Within HSE06, ScTiTaO6 (space group P4_2nm, No. 102) is found to have a calculated band gap of 3.89 eV.

BaInP (space group P4/nmm, No. 129) was studied in HSE06, where its calculated band gap equals 0.00 eV.

The (100) surface of TaNb2Mo3 (space group Pmma) (9.1 Å film) was studied in r2SCAN, where its calculated band gap equals 0.00 eV.

Within PBEsol, the (10-11) facet of La2AuAl6Ge4 (space group R-3m, No. 166) (11.0 Å film) is found to have a calculated band gap of 0.00 eV.

Hf3TaMn4 (space group P4/mmm, No. 123) was studied in PBEsol+DMFT, where its calculated band gap equals 0.00 eV.

Within HSE06, the (111) facet of MnSb2 (space group Pa-3, No. 205) (7.5 Å film) is found to have a calculated band gap of 0.00 eV.

Within HSE06, the (010) facet of LuPtAl (space group Pnma, No. 62) (8.7 Å film) is found to have a calculated band gap of 0.00 eV.

The (001) facet of Au3InGaSb (space group P2_1/m, No. 11) (8.1 Å film) was studied in r2SCAN, where its calculated band gap equals 0.00 eV.

Within r²SCAN+rVV10, a nanosheet of FeCoPI (space group Pmm2, No. 25) (3 layers) is found to have a calculated band gap of 0.00 eV.

Within GW (G0W0@PBEsol), LiNbCoAl (space group F-43m, No. 216) is found to have a calculated band gap of 0.69 eV.

Within HISS, RaBiO2I (space group Cmcm, No. 63) is found to have a calculated band gap of 4.34 eV.

Within PBEsol, the (100) facet of Na3Tl2Br5 (space group C2/m, No. 12) (12.6 Å film) is found to have a calculated band gap of 3.16 eV.

The (001) facet of GeTe2 (space group C2/c, No. 15) (11.5 Å film) was studied in HSE12s, where its calculated band gap equals 1.11 eV. As measured, GeTe2 (phase not stated) has an optical gap of 0.81 eV (film, annealed at 120 °C, partly crystallised, Tauc plot).

Within PBEsol, the (10-10) facet of NiSn (space group P6_3/mmc, No. 194) (13.6 Å film) is found to have a calculated band gap of 0.00 eV.

Co2AgSn4 (space group R-3m, No. 166) was studied in BEEF-vdW, where its calculated band gap equals 0.00 eV.

Pb2MgGeS4 (space group Pmm2) was studied in PBEsol, where its calculated band gap equals 0.00 eV.

The (001) facet of SiO2 (space group P2_1/c, No. 14) (4.1 Å film) was studied in optB86b-vdW, where its calculated band gap equals 5.55 eV. As measured, bulk SiO2 (phase not stated) has a band gap of 9.0 eV (300 K).

Within HSE06, Mg2Cd4S5Te (space group Cm) is found to have a calculated band gap of 1.81 eV.

The (110) facet of PdTl2F6 (space group Fm-3m, No. 225) (6.0 Å film) was studied in HSE03, where its calculated band gap equals 3.65 eV.

The (100) facet of USi2 (space group I4_1/amd, No. 141) (3.8 Å film) was studied in HSE06, where its calculated band gap equals 0.00 eV.

Within PBEsol, CaYO4 (space group Cm, No. 8) is found to have a calculated band gap of 0.00 eV.

The (010) surface of MgCdS2 (space group Pna21) (12.2 Å film) was studied in HSE06, where its calculated band gap equals 3.54 eV.

Cu2AsSe2S (space group Cmc2_1, No. 36) was studied in HSE12, where its calculated band gap equals 0.00 eV.

The (10-11) facet of SrAg2Te2 (space group P-3m1, No. 164) (7.1 Å film) was studied in HSE06, where its calculated band gap equals 2.12 eV.